First-principles data

formula & system & method & remark & result \\
\hline
α-cristobalite SiO2(101) at a hydroxyl coverage of 4.9 nm⁻² (one OH per silanol Si) & reaction In-O-H* + GaMe3 → In-O-GaMe2* + CH4 (next cycle's ligand exchange; following O-H* + InMe3 → O-InMe2* + CH4 and then O-InMe2* + H2O → O-InMe(OH)* + CH4 and then O-InMe(OH)* + H2O → O-In(OH)2* + CH4; the grafted In is bonded to one O and one OH of the surface), 1.63 nm² cell & HSE06-D3(BJ)//r²SCAN+rVV10 with a ωB97M-V cluster correction & r2SCAN+rVV10 missed its lab check on barriers; a barrierless path may exist; a higher saddle may lie on the way; the saddle covers only a later part of the step; the starting surface has a lower form & E_a from the initial state of the path 1.78 eV; TS energy relative to isolated reactants -0.26 eV \\
LiF surface with (100) orientation & ligand transfer F* + Si(CH3)4 → CH3* + SiF(CH3)3, which hands CH3 to a top Li atom (originally bonded to 5 F), 1.18 nm² cell & RPBE//r²SCAN+rVV10 & r2SCAN+rVV10 missed its lab check on barriers; a lower path may exist & forward activation barrier starting from the adsorbed reactant 3.22 eV; transition state energy with respect to the separated reactants 3.42 eV; energy barrier of the back reaction from the adsorbed products 0.11 eV \\
hydroxylated α-Al2O3(0001) (15.3 bridging OH nm⁻²) & reaction O-H* + O-Ti(OH)3* → (O)2Ti(OH)2* + H2O (condensation; following O-H* + TiCl4 → O-TiCl3* + HCl and then O-TiCl3* + H2O → O-TiCl2(OH)* + HCl and then O-TiCl2(OH)* + H2O → O-TiCl(OH)2* + HCl and then O-TiCl(OH)2* + H2O → O-Ti(OH)3* + HCl; the grafted Ti is bonded to one O and two OH of the surface), 1.37 nm² cell & r²SCAN+rVV10 & not checked against measurements & reaction barrier 0.57 eV; back-reaction barrier from the surface-bound products 0.38 eV; overall barrier E_b (biggest climb from any state to a downstream state, up to and including desorption) 1.07 eV \\
GaAs(110), with one OH on each top Ga and one H on each top As & etch step *Ga + *OH + HCl(g) → *Ga-Cl + H2O(g) (HCl turning OH into H2O), 1.35 nm² cell & HSE06-D3(BJ)//r²SCAN+rVV10 & not checked against measurements; a higher saddle may lie on the way; the saddle covers only a later part of the step; the surface is metastable, as it has a lower form & activation barrier relative to the initial state 0.10 eV; transition state energy with respect to the separated reactants -0.82 eV; largest cumulative energy rise from any state to a later one on the reaction and desorption pathway 0.51 eV \\
bare Pt(111) facet & reaction F* + BF2* → BF3 (ligand's removal by a reducing agent's fragment; following BF3 → BF2* + F*; the grafted B is bonded to one Pt of the surface), 1.07 nm² cell & rev-vdW-DF2//r²SCAN+rVV10 & not checked against measurements; its electronic state is in doubt; the saddle may be that of another motion & ΔE‡ 0.18 eV; reverse barrier height with respect to the products in their adsorbed state 1.49 eV; max(E_j − E_i) over all states i and later states j of the reaction path, including the desorbed state 0.18 eV \\
fluorinated In2O3(111) surface of the bixbyite phase at a F coverage of 3.4 nm⁻² & ligand transfer F* + SnCl4 → Cl* + SnFCl3, which hands Cl to a top In atom (originally bonded to 3 O and 3 F), 1.78 nm² cell & RPBE//r²SCAN+rVV10 & r2SCAN+rVV10 missed its lab check on barriers; a higher saddle may lie on the way; the barrier may be largely the molecule's release from another site; the reagent may bind far more strongly at the surface's O & forward activation barrier starting from the adsorbed reactant 1.04 eV; largest cumulative energy rise from any state to a later one on the reaction and desorption pathway 1.17 eV \\
α-AlF3(01-12) with an added AlF3 monomer & ligand transfer F* + Si(CH3)3(NMe2) → NMe2* + SiF(CH3)3, which hands NMe2 to the added Al atom (originally bonded to 5 F), 1.92 nm² cell & r²SCAN+rVV10 & this method missed its lab check on barriers & forward activation barrier starting from the adsorbed reactant 1.38 eV; transition state energy with respect to the separated reactants -0.10 eV; reverse barrier (from the adsorbed state) 0.92 eV \\
amorphous Zn2SiO4 network & reaction Si-O + NH3 → Si-NH2 + H-O of one molecule with one Si-O bond, mean over 3 typical bonds & r²SCAN on r²SCAN+rVV10 geometries & barely checked against measurements; a learned potential made the glass; probably about 0.2 eV too low, to judge by coupled cluster on molecules; the search is unsure in glasses with a metal; at some sites the attacked bond doesn't fully break; includes the molecule's move from another atom, where it may react more easily; at some sites a higher saddle may lie on the way & barrier to reaction from the molecule's energetically most favourable state beside the bond 1.59 eV \\
β-phase Si3N4(0001) at coverages of 6.0 NH2 nm⁻² and 6.0 NH nm⁻² & reaction N-H* + Al2Me6 → N-Al2Me5* + CH4 (first ligand exchange), 1.50 nm² cell & RPBE//r²SCAN+rVV10 & r2SCAN+rVV10 missed its lab check on barriers; a lower path may exist & E(TS) − E(adsorbed reactants) 1.25 eV; TS energy relative to isolated reactants 1.26 eV; back-reaction barrier from the surface-bound products 1.34 eV \\
clean Si(100)-p(2×2) with buckled dimers & reaction Ti(NMe2)4 → Ti(NMe2)3* + NMe2* (dissociative adsorption), 1.18 nm² cell & r²SCAN+rVV10 & this method missed its lab check on barriers; a lower path may exist; crowded by its periodic images & surface reaction barrier from the adsorbed reactant, E_act 0.29 eV \\
(100) germanium with a 2×1 dimer reconstruction and every dimer atom singly I-terminated & etch step (*Ge)2(*GeI)GeI + HI(g) → (*Ge)2GeI2 + *GeHI (HI breaking the Ge-Ge dimer bond), 1.28 nm² cell & RPBE//r²SCAN+rVV10 & r2SCAN+rVV10 missed its lab check on barriers & E(TS) − E(adsorbed reactants) 2.93 eV; TS energy relative to isolated reactants 2.97 eV; E_a,rev 0.86 eV; ΔE‡_overall (maximum of E_j − E_i with state j after state i) 2.97 eV \\
amorphous InGaZnO4 network & reaction Zn-O + H2 → Zn-H + H-O of one molecule with one Zn-O bond, at one 1.99 Å bond picked for a low product, with the attacked Zn bonded to 4 O, and the leaving O to 1 Ga, 1 Zn and 1 In at angles of 100° and 116° to the bond & PBE0-D3(BJ) on r²SCAN+rVV10 geometries & barely checked against measurements; a learned potential made the glass; other bonds change too; probably about 0.2 eV too low, to judge by coupled cluster on molecules; the search is unsure in glasses with a metal; reducing the cations instead may be far more favourable & barrier to reaction from the molecule's energetically most favourable state beside the bond 0.45 eV \\